Computed values

We ran DFT-PBEsol on Lu2TeH4 in R-3m (remark: doubtful) and found that its me* is 0.58 m_0.
We ran DFT-r2SCAN on Ba2LuO3Br in P4/nmm and found that its me* is 0.67 m_0.
We ran DFT-HSE06 on Cs2SnI3Br in I4mm and found that its me* is 0.18 m_0.
When SrCa2P2 in P-3m1 is calculated with DFT (LDA), the me* is 0.69 m_0.
When Y3CuO6 in P-1 is calculated with DFT-PBEsol, the me* is 2.17 m_0.
When LiIrTe2 in P63/mmc is calculated with SCAN, the me* is 0.47 m_0.
When calcium gallate in Cmcm is calculated with TASK, the me* is 0.32 m_0.
When K3Na6AsP2 in Immm is calculated with DFT-PBEsol, the me* is 0.10 m_0.
We ran GAM on Li2TlSbO4 in I-42m and found that its me* is 0.95 m_0.
When RbLaPbF6 in P3 is calculated with DFT-HSE06, the me* is 1.58 m_0.
When La2H2Te2SeS in Pm is calculated with WC (remark: doubtful), the me* is 1.04 m_0.
When CaAl2TiO6 in R3 is calculated with r2SCAN+D3(BJ)-ATM (remark: doubtful), the me* is 5.21 m_0.
When LiLaSe2 in P-3m1 is calculated with DFT-r2SCAN, the me* is 0.72 m_0.
We ran GFN1-xTB (tight binding) on Cu2ZnI4 in P-42m and found that its me* is 0.25 m_0.
We ran DFT-r2SCAN on BaAgAsSe3 in P21/m (remark: doubtful: the gap is so narrow that the bands may be inverted) and found that its me* is 0.32 m_0.
We ran DFT (LDA) on ZrGe2O6 in P-31m (remark: doubtful) and found that its me* is 0.78 m_0.
We ran WC on K3TlIn2I6 in Cm and found that its me* is 0.35 m_0.
When CaP4 in P21/c is calculated with WC (remark: doubtful: the gap is so narrow that the bands may be inverted), the me* is 0.72 m_0.
When BaAl2Te2Se2 in Pnc2 is calculated with DFT-PBEsol, the me* is 0.37 m_0.
When Be2Ge2P3Sb in C2 is calculated with mBEEF, the me* is 0.38 m_0.
When Rb2InScS4 in P2/m is calculated with DFT-r2SCAN, the me* is 0.44 m_0.
We ran DFT-r2SCAN on LiBeAs in P63mc and found that its me* is 0.40 m_0.
We ran BLYP on SrCoO6I in P312 and found that its me* is 1.44 m_0.
We ran SOGGA11 on ZnTl2SiSe4 in I-42m (remark: doubtful: it relaxed to a cell whose proportions differ from the given one's by over 8%) and found that its me* is 0.37 m_0.